Computed values

According to transition-state theory on optB88-vdW//r2SCAN+rVV10, the reaction O-H* + RuCpEt(CO)2 → O-Ru(C5H5)(CO)2* + C2H6 (RuCpEt(CO)2 = dicarbonyl(cyclopentadienyl)(ethyl)ruthenium) at a full inhibitor layer of acetic acid (bound by AcOH + OH* → C2H3O2* + H2O; 0.7 per nm²) on amorphous SiO₂ with a methylated surface, used as a model of SiOCH, having 2.8 Si-CH₃ and 1.4 OH per square nanometer (at a gas pressure of 10 Pa, in a 1.45 nm² simulation cell) (remark: not checked against measurements; one patch of a glass that a learned potential made; the slab may have a lower form; with estimated vibrations) has a log10 of the site-normalised net rate (s⁻¹) at 150 °C, parallel reactions not considered of -18.4, a log10 of the site-normalised net rate (s⁻¹) at 250 °C, parallel reactions not considered of -15.2 and a log10 of the site-normalised net rate (s⁻¹) at 350 °C, parallel reactions not considered of -12.9. At the transition-state theory on optB88-vdW//r2SCAN+rVV10 level, the reaction O-H* + MoF6 → O-MoF5* + HF at a full inhibitor layer of (dimethylamino)trimethylsilane (bound by SiMe3(NMe2) + H* → SiC3H9* + C2H7N; 2.7 per nm²), less one molecule per cell, on amorphous Al₂O₃ surface bearing 7.2 OH groups per nm² (at a gas pressure of 10 Pa, in a 1.11 nm² simulation cell) (remark: not checked against measurements; one patch of a glass that a learned potential made; the slab has a lower form; with estimated vibrations) shows a log10 of the site-normalised net rate (s⁻¹) at 250 °C, parallel reactions not considered of 2.2, a log10 of the site-normalised net rate (s⁻¹) at 400 °C, parallel reactions not considered of 1.5 and a log10 of the site-normalised net rate (s⁻¹) at 550 °C, parallel reactions not considered of 1.1. At the transition-state theory on r2SCAN+rVV10 level, the reaction N-H* + HfI4 → N-HfI3* + HI on amorphous Si₃N₄ with surface densities of 4.3 NH₂ and 4.3 NH per nm² (at a gas pressure of 10 Pa, in a 1.16 nm² simulation cell) (remark: this method missed its lab check on sticking probabilities; includes a surface proton's move; its edge-sharing tetrahedra may be unusually reactive; one patch of a glass that a learned potential made; other bonds change too; the adsorbed by-product has given its proton to another atom; the slab has a lower form) shows a log10 of the site-normalised net rate (s⁻¹) at 150 °C, parallel reactions not considered of 0.8, a log10 of the site-normalised net rate (s⁻¹) at 250 °C, parallel reactions not considered of 2.8, a log10 of the site-normalised net rate (s⁻¹) at 350 °C, parallel reactions not considered of 3.8 and a log10 of the site-normalised net rate (s⁻¹) at 450 °C, parallel reactions not considered of 3.9. At the transition-state theory on r2SCAN+rVV10 level, the reaction MoCl5 → MoCl4* + Cl* at a full inhibitor layer of (dimethylamino)trimethylsilane (bound by SiMe3(NMe2) → SiC5H14N* + ½ H2; 2.0 per nm²), less one molecule per cell, on bare molybdenum(110) (at a gas pressure of 10 Pa, in a 1.54 nm² simulation cell) (remark: not checked against measurements; an upper limit; with estimated vibrations) shows a log10 of the site-normalised net rate (s⁻¹) at 250 °C, parallel reactions not considered of 4.1, a log10 of the site-normalised net rate (s⁻¹) at 400 °C, parallel reactions not considered of 4.1 and a log10 of the site-normalised net rate (s⁻¹) at 550 °C, parallel reactions not considered of 4.0. At the transition-state theory on rev-vdW-DF2//r2SCAN+rVV10 level, the reaction [C2H3O2]* + Ru(dmbd)(CO)3 → [C2H3O2]Ru(dmbd)(CO)2* + CO (Ru(dmbd)(CO)3 = tricarbonyl(2,3-dimethylbutadiene)ruthenium) at a full inhibitor layer of acetic acid (bound by AcOH → C2H3O2* + ½ H2; 7.6 per nm²) on bare ruthenium(0001) (at a gas pressure of 10 Pa, in a 1.57 nm² simulation cell) (remark: not checked against measurements; an unconfirmed saddle; with estimated vibrations) shows a log10 of the site-normalised net rate (s⁻¹) at 150 °C, parallel reactions not considered of -27.8, a log10 of the site-normalised net rate (s⁻¹) at 250 °C, parallel reactions not considered of -23.0 and a log10 of the site-normalised net rate (s⁻¹) at 350 °C, parallel reactions not considered of -19.7. According to transition-state theory on rev-vdW-DF2//r2SCAN+rVV10, the reaction [S]* + AlMe3 → Me* + [S]AlMe2* (AlMe3 = trimethylaluminium) at a full inhibitor layer of butanethiol (bound by BuSH → C4H9* + S* + ½ H2; 2.7 per nm²) on bare tungsten(110) (at a gas pressure of 10 Pa, in a 1.48 nm² simulation cell) (remark: not checked against measurements; the product can fall back, so it assumes a further step that takes 1 s; with estimated vibrations) has a log10 of the site-normalised net rate (s⁻¹) at 150 °C, parallel reactions not considered of -17.5, a log10 of the site-normalised net rate (s⁻¹) at 250 °C, parallel reactions not considered of -17.0 and a log10 of the site-normalised net rate (s⁻¹) at 350 °C, parallel reactions not considered of -16.7. At the transition-state theory on rev-vdW-DF2//r2SCAN+rVV10 level, the reaction Hf(NEtMe)4 → C12H31HfN4* + H* (by C-H scission, with further changes of bonds; Hf(NEtMe)4 = tetrakis(ethylmethylamido)hafnium) on bare C54-TiSi₂(001) slab (at a gas pressure of 10 Pa, in a 1.57 nm² simulation cell) (remark: this method missed its lab check on sticking probabilities; assumes that the H is carried off; includes a rearrangement of the surface; other bonds change too; the slab has a lower form) shows a log10 of the site-normalised net rate (s⁻¹) at 150 °C, parallel reactions not considered of 0.7, a log10 of the site-normalised net rate (s⁻¹) at 250 °C, parallel reactions not considered of 2.8, a log10 of the site-normalised net rate (s⁻¹) at 350 °C, parallel reactions not considered of 3.8 and a log10 of the site-normalised net rate (s⁻¹) at 450 °C, parallel reactions not considered of 4.0. At the transition-state theory on rev-vdW-DF2//r2SCAN+rVV10 level, the reaction Si-H* + SiH2I2 → Si-SiH2I* + HI on Si(100)-(2×1):H with one H per dimer atom (at a gas pressure of 10 Pa, in a 1.18 nm² simulation cell) (remark: this method missed its lab check on sticking probabilities; an upper limit; other bonds change too; the saddle may be that of another motion; with estimated vibrations) shows a log10 of the site-normalised net rate (s⁻¹) at 150 °C, parallel reactions not considered of -13.8, a log10 of the site-normalised net rate (s⁻¹) at 250 °C, parallel reactions not considered of -11.2, a log10 of the site-normalised net rate (s⁻¹) at 350 °C, parallel reactions not considered of -9.4 and a log10 of the site-normalised net rate (s⁻¹) at 450 °C, parallel reactions not considered of -8.1. At the transition-state theory on HSE06-D3(BJ)//r2SCAN+rVV10 level, the reaction O-H* + HfCl4 → O-HfCl3* + HCl at a full inhibitor layer of 2,2,6,6-tetramethyl-3,5-heptanedione (enol) (bound by Hthd + OH* → C11H19O2* + H2O; 1.7 per nm²), less one molecule per cell, on amorphous HfO₂ surface bearing 6.7 OH groups per nm² (at a gas pressure of 10 Pa, in a 1.19 nm² simulation cell) (remark: not checked against measurements; an unconfirmed saddle; one patch of a glass that a learned potential made; with estimated vibrations) shows a log10 of the site-normalised net rate (s⁻¹) at 150 °C, parallel reactions not considered of 0.9, a log10 of the site-normalised net rate (s⁻¹) at 250 °C, parallel reactions not considered of 3.7 and a log10 of the site-normalised net rate (s⁻¹) at 350 °C, parallel reactions not considered of 4.1. At the transition-state theory on rev-vdW-DF2//r2SCAN+rVV10 level, the reaction [C4H9S]* + Hf(NMe2)4 → NMe2* + [C4H9S]Hf(NMe2)3 (Hf(NMe2)4 = tetrakis(dimethylamido)hafnium) at a full inhibitor layer of butanethiol (bound by BuSH + OH* → C4H9S* + H2O; 5.7 per nm²), less one molecule per cell, on wurtzite CoO(0001) with 5.7 bridging OH per nm² (a model of native cobalt oxide) (at a gas pressure of 10 Pa, in a 1.40 nm² simulation cell) (remark: not checked against measurements; from a constrained structure, not a true saddle; the final products' energy is unknown; this method nearly closes the oxide's gap; with estimated vibrations) shows a log10 of the site-normalised net rate (s⁻¹) at 150 °C, parallel reactions not considered of -60.1, a log10 of the site-normalised net rate (s⁻¹) at 250 °C, parallel reactions not considered of -49.7 and a log10 of the site-normalised net rate (s⁻¹) at 350 °C, parallel reactions not considered of -42.5. At the transition-state theory on optB88-vdW//r2SCAN+rVV10 level, the reaction Ru(dmbd)(CO)3 → Ru(dmbd)(CO)2* + CO* (Ru(dmbd)(CO)3 = tricarbonyl(2,3-dimethylbutadiene)ruthenium) at a full inhibitor layer of ethanol (bound by EtOH → C2H5O* + ½ H2; 6.7 per nm²) on bare TiN(100) (1.78 nm² cell, gas at 10 Pa) (remark: not checked against measurements; an unconfirmed saddle; the product can fall back, so it assumes a further step that takes 1 s; with estimated vibrations) shows a log10 of the site-normalised net rate (s⁻¹) at 150 °C, parallel reactions not considered of -25.3, a log10 of the site-normalised net rate (s⁻¹) at 250 °C, parallel reactions not considered of -23.6 and a log10 of the site-normalised net rate (s⁻¹) at 350 °C, parallel reactions not considered of -22.4. According to transition-state theory on ωB97M-V//r2SCAN+rVV10, the reaction Hf(NMe2)4 → HfC8H24N4(H2)* (in which the surface's O-H bond parts, with what it took from the surface in brackets; Hf(NMe2)4 = tetrakis(dimethylamido)hafnium) at a full inhibitor layer of bis(dimethylamino)dimethylsilane (bound by SiMe2(NMe2)2 + H* → SiC4H12N* + C2H7N; 3.1 per nm²), less one molecule per cell, on amorphous Ta₂O₅ surface bearing 4.7 OH groups per nm² (at a gas pressure of 10 Pa, in a 1.27 nm² simulation cell) (remark: not checked against measurements; a lower path may exist; from a constrained structure, not a true saddle; one patch of a glass that a learned potential made; the slab has a lower form; with estimated vibrations) has a log10 of the site-normalised net rate (s⁻¹) at 150 °C, parallel reactions not considered of -6.0, a log10 of the site-normalised net rate (s⁻¹) at 250 °C, parallel reactions not considered of -6.1 and a log10 of the site-normalised net rate (s⁻¹) at 350 °C, parallel reactions not considered of -6.2. According to transition-state theory on ωB97M-V//r2SCAN+rVV10, the reaction NH2* + aniline → NHPh* + NH3 on AlN(0001), with NH2 on three in four of the top Al atoms and NH3 on the rest (1.00 nm² cell, gas at 10 Pa) (remark: r2SCAN+rVV10 missed its lab check on sticking probabilities; a higher saddle may lie on the way; other bonds change too; the polar slab has an unscreened field; the saddle may be that of another motion) has a log10 of the site-normalised net rate (s⁻¹) at 150 °C, parallel reactions not considered of -15.1, a log10 of the site-normalised net rate (s⁻¹) at 250 °C, parallel reactions not considered of -12.4, a log10 of the site-normalised net rate (s⁻¹) at 350 °C, parallel reactions not considered of -10.4 and a log10 of the site-normalised net rate (s⁻¹) at 450 °C, parallel reactions not considered of -9.0. At the transition-state theory on rev-vdW-DF2//r2SCAN+rVV10 level, the reaction O-H* + Ru(EtCp)2 → O-Ru(EtCp)* + EtCpH (Ru(EtCp)2 = bis(ethylcyclopentadienyl)ruthenium) at a full inhibitor layer of (dimethylamino)trimethylsilane (bound by SiMe3(NMe2) + H* → SiC3H9* + C2H7N; 3.4 per nm²), less one molecule per cell, on amorphous InGaZnO₄ surface bearing 6.9 OH groups per nm² (at a gas pressure of 10 Pa, in a 1.16 nm² simulation cell) (remark: not checked against measurements; one patch of a glass that a learned potential made; the slab has a lower form; with estimated vibrations) shows a log10 of the site-normalised net rate (s⁻¹) at 150 °C, parallel reactions not considered of -44.1, a log10 of the site-normalised net rate (s⁻¹) at 250 °C, parallel reactions not considered of -36.0 and a log10 of the site-normalised net rate (s⁻¹) at 350 °C, parallel reactions not considered of -30.5. At the transition-state theory on r2SCAN+rVV10 level, the reaction O-H* + HfCl4 → O-HfCl3* + HCl on disordered RuO₂ layer on Ru(0001), with 3.8 OH per nm² (a model of ruthenium's native oxide) (at a gas pressure of 10 Pa, in a 1.57 nm² simulation cell) (remark: this method missed its lab check on sticking probabilities; a structure isn't fully relaxed; includes a change of the surface's moments; one patch of a glass that a learned potential made; with estimated vibrations) shows a log10 of the site-normalised net rate (s⁻¹) at 150 °C, parallel reactions not considered of -1.3, a log10 of the site-normalised net rate (s⁻¹) at 250 °C, parallel reactions not considered of 1.3, a log10 of the site-normalised net rate (s⁻¹) at 350 °C, parallel reactions not considered of 3.0 and a log10 of the site-normalised net rate (s⁻¹) at 450 °C, parallel reactions not considered of 3.8. According to transition-state theory on optB88-vdW//r2SCAN+rVV10, the reaction SiMe3(NMe2) → SiMe3* + NMe2* (with further changes of bonds; SiMe3(NMe2) = (dimethylamino)trimethylsilane) on Cu₂O(100) with 5.6 bridging OH/nm² (model of native copper oxide) (at a gas pressure of 10 Pa, in a 1.43 nm² simulation cell) (remark: r2SCAN+rVV10 missed its lab check on sticking probabilities; other bonds change too; with estimated vibrations) has a log10 of the site-normalised net rate (s⁻¹) at 150 °C, parallel reactions not considered of -9.4, a log10 of the site-normalised net rate (s⁻¹) at 250 °C, parallel reactions not considered of -8.0, a log10 of the site-normalised net rate (s⁻¹) at 350 °C, parallel reactions not considered of -7.0 and a log10 of the site-normalised net rate (s⁻¹) at 450 °C, parallel reactions not considered of -6.3. At the transition-state theory on optB88-vdW//r2SCAN+rVV10 level, the reaction Ru(EtCp)2 → C14H17Ru* + H* (by C-H scission; Ru(EtCp)2 = bis(ethylcyclopentadienyl)ruthenium) at a full inhibitor layer of pyridine (bound by pyridine → C5H4N* + ½ H2; 4.7 per nm²), less one molecule per cell, on bare copper(111) (at a gas pressure of 10 Pa, in a 1.48 nm² simulation cell) (remark: not checked against measurements; an unconfirmed saddle; assumes that the H is carried off; with estimated vibrations) shows a log10 of the site-normalised net rate (s⁻¹) at 150 °C, parallel reactions not considered of -12.3, a log10 of the site-normalised net rate (s⁻¹) at 250 °C, parallel reactions not considered of -10.1 and a log10 of the site-normalised net rate (s⁻¹) at 350 °C, parallel reactions not considered of -8.5. According to transition-state theory on rev-vdW-DF2//r2SCAN+rVV10, the reaction C3H9Si* + H2O → C3H10OSi + H* at a full inhibitor layer of (dimethylamino)trimethylsilane (bound by SiMe3(NMe2) + H* → SiC3H9* + C2H7N; 3.4 per nm²) on amorphous TiO₂ surface bearing 4.1 OH groups per nm² (at a gas pressure of 10 Pa, in a 1.46 nm² simulation cell) (remark: r2SCAN+rVV10 missed its lab check on layers' densities and losses; one patch of a glass that a learned potential made; with estimated vibrations) has a log10 of the site-normalised net rate (s⁻¹) at 150 °C, parallel reactions not considered of -9.1, a log10 of the site-normalised net rate (s⁻¹) at 250 °C, parallel reactions not considered of -7.2, a log10 of the site-normalised net rate (s⁻¹) at 350 °C, parallel reactions not considered of -5.9 and a log10 of the site-normalised net rate (s⁻¹) at 450 °C, parallel reactions not considered of -5.0. At the transition-state theory on HSE06-D3(BJ)//r2SCAN+rVV10 level, the reaction Hf(NMe2)4 → HfC8H24N4(H2)* (in which the surface's O-H bond parts, with what it took from the surface in brackets; Hf(NMe2)4 = tetrakis(dimethylamido)hafnium) at a full inhibitor layer of trimethoxy(propyl)silane (bound by Si(nPr)(OMe)3 + H* → SiC5H13O2* + CH4O; 2.0 per nm²), less one molecule per cell, on amorphous WO3 with 4.1 OH per nm² (a model of tungsten's native oxide) (1.46 nm² cell, gas at 10 Pa) (remark: not checked against measurements; from a constrained structure, not a true saddle; one patch of a glass that a learned potential made; the final products' energy is unknown; with estimated vibrations) shows a log10 of the site-normalised net rate (s⁻¹) at 150 °C, parallel reactions not considered of -41.0, a log10 of the site-normalised net rate (s⁻¹) at 250 °C, parallel reactions not considered of -34.3 and a log10 of the site-normalised net rate (s⁻¹) at 350 °C, parallel reactions not considered of -29.7.